[GGA-PBE] Tb3Ta2B10 [P6/mmm, no. 191]: shear modulus μ = 198.9 GPa, Young's modulus (Y) = 455 GPa